Computed values

[RPBE on rescaled rev-vdW-DF2 geometries] atomic O adlayer on the Si/Ti-terminated Ti5Si3(0001) surface, O coverage of 4.2 atoms/nm² (remark: the same calculation in rev-vdW-DF2 missed its lab check on pure metals): mean adsorption energy per O atom (O taken from gaseous H2O minus H2, negative if exothermic) = -1.77 eV
[rev-vdW-DF2] O-atom adlayer on NbSi2(10-12) (Si-terminated), O coverage of 9.8 atoms/nm² (remark: this method missed its lab check on pure metals; the layer reconstructs the surface, and other reconstructions may be lower; metastable, as a structure with one of the layer's atoms under the surface lies lower): mean adsorption energy per O atom (O taken from gaseous H2O minus H2, negative if exothermic) = -1.39 eV